At the r2SCAN+rVV10 level, Ti3AlP4 (space group P63/mmc) shows an atomic volume of 15.7 Å³/atom. At the r2SCAN level, Sr3TaO5 (space group P63/m) shows a crystal density of 5.93 g/cm^3, an E_compound − E_competing phases of 61 meV/atom and a cohesive energy of 6.12 eV atom⁻¹.